Computed values

[LDA] trigonal Co2AgAl3 [P3m1], in the Co2CuAl3 lattice: density of states within about 0.2 eV of the Fermi energy = 0.682 states/eV per atom, spin polarization around the Fermi energy = -39.70 %, highest spin moment of any atom = 1.624 μB, E_MAE (easy axis > 0) = 0.045 meV/atom, magnetocrystalline anisotropy energy density (positive for an easy axis) = 0.552 MJ/m³, orbital moment m_orb of the most strongly magnetic element = 0.091 μB
[WC] rhombohedral SrNiPdSi [R3m]: density of states within about 0.2 eV of the Fermi energy = 0.559 states/eV per atom, Fermi velocity averaged over the Fermi surface = 5.728 10⁵ m/s
[PBEsol] La3In2Ge4 [C2/m]: density of states within about 0.2 eV of the Fermi energy = 0.432 states/eV per atom
[r2SCAN] cubic ZrMn4In [F-43m], collinear uudd ordering: density of states within about 0.2 eV of the Fermi energy = 0.976 states/eV per atom, highest spin moment of any atom = 3.226 μB